We ran DD-r2SCAN on the complex formed by an oxygen vacancy and silicon replacing hafnium in HfZrO4 (HZO) (space group Pc) (at an O site coordinated by 2 Hf and 1 Zr (mean distance 2.11 Å), magnetic moment 0 μB in charge state 0 and 1 μB in charge state -1, metastable configuration in charge state -1) (remark: it has rearranged away from the named sites; the host also self-traps holes; such values missed their lab check) and found that its emission linewidth at 0 K for hole capture by the -1 charge state is 0.51 eV.

We ran HSE06 on tungsten replacing hafnium in o-hafnia (space group Pca2_1) (overall spin moment 0 μB when the defect charge is +2, 1 μB when it is +1) (remark: such values missed their lab check) and found that its emission FWHM at 0 K for electron capture in charge state +2 is 0.52 eV and its emission linewidth at 0 K for hole capture by the +1 charge state is 0.51 eV.

When the complex formed by a nitrogen vacancy and germanium replacing aluminum in wurtzite aluminum nitride (overall spin moment 1 μB when the defect charge is +1, 0 μB when it is 0) is calculated with r²SCAN (remark: such values missed their lab check), the emission FWHM at 0 K for electron capture in charge state +1 is 0.51 eV and the emission linewidth at 0 K for hole capture by the 0 charge state is 0.51 eV.

We ran DD-r2SCAN on interstitial As in zinc-blende GaAs (space group F-43m) (net spin 1 μB at charge 0 and 0 μB at charge -1, in a metastable form at charge 0) (remark: such values missed their lab check) and found that its emission linewidth at 0 K for hole capture by the -1 charge state is 0.11 eV.

When magnesium replacing silicon in zinc-blende silicon carbide (overall spin moment 1 μB when the defect charge is -1, 0 μB when it is -2) is calculated with HISS (remark: such values missed their lab check), the emission FWHM at 0 K for electron capture in charge state -1 is 0.48 eV and the emission linewidth at 0 K for hole capture by the -2 charge state is 0.43 eV.

We ran HSE06 on the complex formed by zinc on a lattice site and germanium on a lattice site in diamond cubic silicon (overall spin moment 1 μB when the defect charge is -1, 0 μB when it is -2) (remark: such values missed their lab check) and found that its emission FWHM at 0 K for electron capture in charge state -1 is 0.16 eV.

When vanadium replacing gallium in beta-gallium(III) oxide (6-coordinate Ga site, mean Ga–O bond length 2.00 Å, spin-only moments 1 μB (charge +1) and 2 μB (charge 0)) is calculated with HISS (remark: such values missed their lab check), the emission FWHM at 0 K for electron capture in charge state +1 is 0.64 eV.